{"compound": "ordered Sn0.625Ge0.375P", "space_group": "No. 8", "method": "LDA", "remark": "doubtful: it includes the strain energy of another functional's geometry", "enthalpy of mixing ΔH_mix from the R-3m end members GeP and SnP [meV/atom]": 18.38}